Computed values

compound & method & length of the breaking Ti-O bond in the transition state [angstrom] & magnitude of the TS imaginary frequency with the slab atoms held fixed [cm^-1] & net Bader charge of the adsorbate at the transition state [e] & ZPVE correction to the forward barrier height [eV] \\
\hline
reaction Ti(CH3CH(CH3)O)3* → Ti(CH3CH(CH3)O)2* + CH3CH(CH3)O* on N/Ti-terminated TiN(100) & rev-vdW-DF2 & 3.27 & 74 & -0.73 & -0.04 \\